Simulation summary

Crystal, Space group, System, Theory, Remark, Result
Co2TaAs3, Pmn21, -, r2SCAN+rVV10, the magnetic order is undecided, magnetic moment 0.07 μB per atom
Cr2CaO4, Pnma, -, LDA+U, -, "twist of the spin spiral, by the generalised Bloch theorem 368 ° per nm"
PtZn3O5, Pmn21, NM calculation, r²SCAN, -, formation energy -1.29 eV per atom
MoSc3N5, R-3m, -, r²SCAN, -, density 4.41 g/cm³; energy above competing phases 111 meV/atom; cohesive energy 6.12 eV/atom